DFT results

Q: What does r2SCAN with spin–orbit coupling give for holes in Ca7NbSi2N9 (P21/m)?
A: The Seebeck coefficient (1e+18 cm⁻³ doping, 900 K) is 741 μV K⁻¹, the Seebeck coefficient (1e+19 cm⁻³ doping, 900 K) is 543 μV K⁻¹, the Seebeck coefficient (1e+20 cm⁻³ doping, 900 K) is 346 μV K⁻¹ and the Seebeck coefficient (1e+21 cm⁻³ doping, 900 K) is 155 μV K⁻¹.

Q: What does r2SCAN with spin–orbit coupling give for free holes in LiO<sub>4</sub>PRb<sub>2</sub> (No. 36) (remark: The holes are so heavy that they may hop rather than move in bands, which the calculation assumes)?
A: The Seebeck coefficient (1e+18 cm⁻³ doping, 600 K) is 811 μV K⁻¹, the Seebeck coefficient (1e+19 cm⁻³ doping, 600 K) is 613 μV K⁻¹, the Seebeck coefficient (1e+20 cm⁻³ doping, 600 K) is 414 μV K⁻¹ and the Seebeck coefficient (1e+21 cm⁻³ doping, 600 K) is 216 μV K⁻¹.

Q: What does r2SCAN meta-GGA give for Rh$_3$Er$_2$Si (No. 166)?
A: The rms atomic displacement of erbium per Cartesian direction at 298 K is 0.086 Å, the rms atomic displacement of rhodium per Cartesian direction at 298 K is 0.078 Å and the rms atomic displacement of silicon per Cartesian direction at 298 K is 0.080 Å.

Q: What does r2SCAN with spin–orbit coupling give for positive charge carriers (holes) in CN (No. 58)?
A: The peak τ-scaled power factor σS²/τ at 300 K is 4.0 ×10¹⁰ W/(m K² s), the peak τ-scaled power factor σS²/τ at 600 K is 10 ×10¹⁰ W/(m K² s) and the peak τ-scaled power factor σS²/τ at 900 K is 18 ×10¹⁰ W/(m K² s).

Q: What does r2SCAN with spin–orbit coupling give for Sc$_2$Se$_3$ (No. 70) (remark: The undoped crystal's own electrons and holes change the coefficient by 10 μV/K or more up to 10¹⁸ per cm³ at 900 K, and the second set's often at heavier doping and lower temperature too. Those values hang on the gap, and on giving electrons and holes the same relaxation time. r2SCAN usually makes a gap too narrow. HSE06 gives these bands a gap of 1.30 eV)?
A: The thermopower of the undoped material at 600 K assuming DOS-proportional scattering is 289 μV K⁻¹ and the thermopower of the undoped material at 900 K assuming DOS-proportional scattering is 183 μV K⁻¹.

Q: What does r2SCAN meta-GGA give for Zn$_6$Ca$_2$Ge$_3$ (No. 189)?
A: The temperature coefficient of resistivity at 300 K is 0.35 % per K, the resistivity ρ at T = 77 K is 11 micro-ohm cm, the 8 nm wire resistivity at 300 K along the best of three axes is 42 micro-ohm cm, the electronic mean free path λ at T = 300 K weighted by contribution to the current is 6.0 nm, the τ$_{Drude}$ (300 K) is 9.0 fs and the κ$_e$ (Wiedemann–Franz, 300 K) is 13 W m⁻¹ K⁻¹.

Task: estimate the r2SCAN with spin–orbit coupling result for conduction-band electrons in zinc-blende MgSe.
Answer: (S²σ/τ)_max at T = 300 K subject to abs(S) ≥ 100 μV/K 1.9 ×10¹⁰ W/(m K² s), (S²σ/τ)_max at T = 600 K subject to abs(S) ≥ 100 μV/K 5.3 ×10¹⁰ W/(m K² s) and (S²σ/τ)_max at T = 900 K subject to abs(S) ≥ 100 μV/K 19 ×10¹⁰ W/(m K² s)

Task: estimate the r2SCAN meta-GGA result for Mg$_2$Te$_3$O$_8$ (No. 15) (evaluated at temperature T = 600 K).
Answer: cubic-to-harmonic force ratio in percent at classical thermal displacements 21, percent of heat-carrying phonon scattering due to four-phonon processes 13 and percentage contribution of tunneling to thermal conductivity 32

Task: estimate the r2SCAN with spin–orbit coupling result for alpha-ZnP$_2$ (No. 96).
Answer: thermopower of the undoped material at 900 K assuming DOS-proportional scattering -350 μV K⁻¹

Task: estimate the r2SCAN meta-GGA result for GaTi$_3$C$_2$ MAX phase (evaluated at temperature T = 300 K) (remark: metallic, and in good metals electrons carry most of the heat; the lattice part leaves out scattering by electrons, so may be too high).
Answer: κ$_e$ (Wiedemann–Franz, 300 K) 38 W m⁻¹ K⁻¹, κ$_{lat}$ 17 W m⁻¹ K⁻¹, κ$_L$ (isotopically pure) 17 W m⁻¹ K⁻¹, phonon thermal conductivity for a grain size of 100 nm 10 W m⁻¹ K⁻¹, lattice thermal diffusivity 6.6 mm²/s, ρc_v 2.51 MJ/(m³ K) and heat-capacity-weighted anharmonic linewidth (% of frequency) 0.76

Task: estimate the r2SCAN+rVV10 result for Sn$_2$MnS$_3$ (No. 62) (remark: without LO-TO splitting).
Answer: ω$_{max}$(Γ) 318 cm⁻¹

Task: estimate the r2SCAN+U result for TiBO$_3$ (No. 15).
Answer: constant-volume specific heat capacity at 298 K 0.723 kJ/(kg K)